Calculated properties

Within r2SCAN, Sn-for-Ni substitution in amorphous Ni55W45 (averaged over sites) (remark: not checked against measurements; a learned potential made the glass; some hops end in hardly any well; only 1 site gave a value; sites were chosen for an easy hop of the host's atom) is found to have a migration barrier into a neighboring Ni vacancy of 1.46 eV. Sn on Ni's site in amorphous Ni50Ta50 (mean over sites) was studied in RPBE on r2SCAN geometries (remark: not checked against measurements; a learned potential made the glass; only 1 site gave a value; sites were chosen for an easy hop of the host's atom), where its migration barrier into a neighboring Ni vacancy equals 2.63 eV.